Calculated properties

Crystal & Space group & Case & Method & Remark & Result \\
\hline
ZrO2 (tetragonal, P42/nmc, (100) orientation) between the N-terminated (111) faces of two TiN electrodes shorted together & - & d = 8 cation planes, strain-clamped to the polar phase, pseudocubic (pc) setting, in-plane 4-fold axis along the polar phase's long axis, rock-salt TiN coherently strained to it, sharp single-domain model & r2SCAN+rVV10 & not checked against measurements & minimum in-plane principal strain applied to the electrode to match the film (positive for tension) 1.7 %; principal strain ε_max of the electrode constrained to the film lattice (negative if compressive) 1.9 % \\
Ir(cyclo-CCHCHCHCH)(CH2CHCHCH2)* → Ir(CH2CHCHCH2)* + cyclo-CCHCHCHCH* on Ir(211) & - & - & harmonic transition-state theory on r2SCAN+rVV10//rev-vdW-DF2 & the same calculation in rev-vdW-DF2 missed its lab check on barriers; an adsorbate's ring lies on the surface, and has nearly left its metal & log10(k_f/s⁻¹) at 200 °C -3.3; log10(k_f/s⁻¹) at 300 °C -0.4; log10(k_f/s⁻¹) at 400 °C 1.7 \\
CH3CH2OH* → CH2CH2OH* + H* on Ru(0001) precovered with 1.3 cod nm⁻² & - & 1.59 nm² cell, cod: 1,5-cyclooctadiene & r2SCAN+rVV10//rev-vdW-DF2 & not checked against measurements & reaction energy at infinite separation of the adsorbed species -0.30 eV \\
SiMe3Cl adsorbed on bare α-Al2O3(1-102) & - & undissociated, 0.82 molecules/nm² & r2SCAN+rVV10 & at best metastable, as a reacted form is lower in r2SCAN+rVV10 & shortest Cl-Al bond length between adsorbate and surface 2.49 Å; largest Si-Cl bond length change upon adsorption 0.060 Å \\
H2F3⁻ attack on a Si(CH3)(OH)2-NHSiH3 cluster representing SiCN with Si–N bond rupture in aqueous medium & - & 3 added explicit waters, c(etchant) = 1 mol/L, along the associative path & ωB97M-V/SMD//B3LYP-D4 & this method missed its lab check; in ωB97M-V/SMD it lies below a neighboring minimum, so is no barrier from that side & ΔG of TS2 vs. separated reactants (Si–N cleavage, 25 °C) -2.2 kJ/mol \\
α-cristobalite SiO2(101) surface with 4.9 single silanol groups per nm² & - & band of the Si-O stretch of O bonded to Ru and Si (mixed with the Si-O stretch of OH bonded to Si; one mode per cell) at the reacting site after the step O-Ru(C5H5)* + HCOOH → O-Ru(O2CH)* + CpH (earlier: RuCp2 binds at O-H and loses Cp as CpH), A_cell = 1.6 nm² & r2SCAN+rVV10 & the product may have lower forms & average bond length for the stretching mode 1.614 Å; Cartesian IFC between the bonded atoms in the bond direction 26.5 eV/Å²; portion of the band attributable to the stated motion 61 % \\
bare Ag(111) substrate & - & ordered monolayer of the thiol C7H8S (R-SH → RS* + ½ H2, R = benzyl), surface density 4.63 molecules per nm², 2 in each cell & rev-vdW-DF2 & this kind of calculation missed its lab check; without the metal adatoms that real thiolates bind; such changes were mostly too negative & Φ_coated − Φ_uncoated -0.70 eV \\
interface-adjacent H interstitial in the HfO2/GaN(0001) heterostructure & - & amorphous HfO2 side of interface 1, 1.0 Å in, GaN Ga face (0001), bonds to 1 O when q = +1, to 2 Hf when q = -1 & HSE06 & one site in one model; not converged with the cell's size; this method missed its lab check; includes rebonding & total mass-weighted displacement, +1/-1 24.8 amu^½ Å \\
4H-SiC & - & Ti(Si)-Mg(Si) complex, 4H polytype, charge -1, spin 1/2, on the quasi-cubic site of Si and the quasi-cubic site of Si, about C1 symmetry, nucleus: C with 4 Si at 1.88 to 1.90 Å, 2.86 Å from the atom with the most spin & r2SCAN on HSE06 geometries & in a test radical the isotropic part was over 25% off the all-electron value & ¹³C isotropic hyperfine parameter a_iso 18.0 MHz; anisotropic ¹³C HFC A_aniso (A∥ = A_iso + 2A_aniso) 7.27 MHz \\
F-43m BP containing 6.7×10²⁰ cm⁻³ of Te_P defects (1.56% of P sites) & - & neutral dopants arranged periodically, fixed undoped r2SCAN cell, without spin-orbit interaction & r2SCAN & the same calculation in HSE06 missed its lab check & calculated host band gap change from the same number of free electrons alone (jellium countercharge, no dopant atoms) -0.005 eV; optical effective mass for the same electron doping modelled by a uniform neutralising background instead of dopants 0.376 m0; bare free-carrier plasmon energy of the impurity-free host with the same number of added electrons in jellium 1.57 eV \\
amorphous In-Zn oxide (In:Zn = 1:2) & - & Zn atom (bonded to 5 O; 3.18 Å from the defect) at an O vacancy holding two H (charge +2; as one H on metal and a hydroxyl; the missing O was bonded to 2 In and 2 Zn; nearest metals Zn at 1.9 Å, In at 2.4 Å, Zn at 2.7 Å, In at 2.7 Å and Zn at 3.1 Å) & r2SCAN & such values missed their lab check; a learned potential made the glass & ⁶⁷Zn C_Q -20.7 MHz; η (EFG) 0.77 \\
amorphous In-Ga-Zn-O (In:Ga:Zn = 2:1:3) & - & O atom (bonded to 2 Ga and 1 Zn; 4.00 Å from the defect) at an O vacancy (charge +2; the missing O was bonded to 2 In and 2 Zn; nearest metals Zn at 2.1 Å, In at 2.3 Å, In at 2.3 Å, Zn at 2.4 Å and Zn at 3.5 Å) & r2SCAN & such values missed their lab check; a learned potential made the glass & ¹⁷O quadrupolar coupling constant C_Q 4.94 MHz; η (EFG) 0.67 \\
beta-Ga2O3 & C2/m & C on O's site next to Ca on Ga's site, in its lowest form at each charge & HSE06 & the pair may not be bound; the supercell may bias an open shell's anisotropy; its two charges lie on unlike sites or axes; not checked against measurements & CTL (0/-2) referenced to the valence band edge, cell volume changed hydrostatically by -1.5% 3.737 eV; CTL (0/-2) referenced to the valence band edge, cell volume changed hydrostatically by +1.5% 3.594 eV; ε(0/-2) − E_VBM at -2% biaxial (001) strain 3.838 eV; ε(0/-2) − E_VBM at +2% biaxial (001) strain 3.377 eV; defect level E(0/-2) − E_v, uniaxially stressed along [100] to -1% strain 3.710 eV; defect level E(0/-2) − E_v, uniaxially stressed along [100] to +1% strain 3.614 eV \\
adsorbate-free Ta(110) & - & C atom (in CO; bonded to O, and to 3 Ta of the surface) of the adsorbed product of the step W(CO)5* → W(CO)4* + CO* (earlier: W(CO)6 dissociates at its bond to CO), adsorbed at an areal density of 0.81/nm² & r2SCAN ΔSCF on r2SCAN+rVV10 geometries & its lab check passed, but had no case like this; the product may have lower forms & C 1s binding energy (referenced to the Fermi level, calibrated to one measured line) 283.79 eV \\
aqueous cleavage of the Si-Ge bond of Si(OH)2-Ge on an edge of a ten-atom cage cut from silicon and capped with H, as on a (100) face, with Si elsewhere (a cluster model of SiGe) by OH⁻ & - & 3 added explicit waters, c(etchant) = 1 mol/L, along the associative path & ωB97M-V/SMD//B3LYP-D4 & this method missed its lab check; the change with temperature is unreliable; ωB97M-V's barriers for Ge and SiGe are far above those from measured etch rates & ΔG‡(80 °C, largest rise from reactants or any earlier minimum) 62.2 kJ/mol; log10 of the Eyring rate constant per bond (s⁻¹) at 80 °C and 1 M etchant 3.7 \\
cubic Y2O3 & - & Hf(Y)-Ca(Y) complex, charge +1, spin 1/2, on the Y site with 6 O at a mean 2.28 Å and the Y site with 6 O at a mean 2.28 Å, about C1 symmetry, nucleus: O with 3 Y at 2.24 to 2.29 Å and 1 Ca at 2.35 Å, 2.95 Å from the atom with the most spin & HSE06 & - & ¹⁷O HFC principal value A_ii (lowest in magnitude) 1.67 MHz; ¹⁷O HFC principal value A_ii (second largest in magnitude) 1.71 MHz; oxygen-17 hyperfine interaction tensor eigenvalue farthest from zero -12.1 MHz; core-polarization contribution to the ¹⁷O isotropic hyperfine coupling constant 3.77 MHz \\